First-principles data

- Li2AgH3 (C2/m): HSE06@PBE calculated E_gap 1.79 eV
- AsBInSb (Pmm2): DFT (r2SCAN) atomic volume 22.8 Å3/atom
- CMnMoN (P-6m2): SevenNet-0 (machine-learned potential) atomic volume 9.6 Å3/atom
- AlBa4ScSe10Y2 (Cm): DFT-PBEsol mh* (harmonic average over directions) 0.437 m0
- K3Sb (P63/mmc), +2% biaxial strain in the (0001) plane, other dimensions held: DFT-PBEsol lowest zone-center optical phonon frequency (negative if imaginary) 35.29 cm-1
- CdMg2O4Sn (P4/mmm): DFT-PBE (remark: doubtful: it includes the strain energy of another functional's geometry) heat of formation -1.56 eV per atom
- CaMn4O12Sr3 (C2): PBE+U total magnetic moment per atom 0.61 μB per atom
- C5GeSi2 (Cm): DFT (r2SCAN) atomic volume 9.5 Å3/atom